Simulation summary

Crystal; Symmetry; Functional; Result
rhombohedral Co2Ru3Ga3; R3m; r²SCAN; "calculated density 9.99 g/cm^3; formation energy ΔE_cp relative to the most competing phases 125 meV atom⁻¹; crystal binding energy relative to isolated atoms 4.73 eV per atom; N(E_F) 0.21 per eV per atom"
Zn3Mo2O9(001) (P2_1/m)/CdSe(11-20) (P6_3mc) stack; -; r²SCAN+rVV10 with HSE06 band edges; "ΔE_v (film relative to the substrate) -1.32 eV; ΔE_c (film relative to the substrate) 1.63 eV"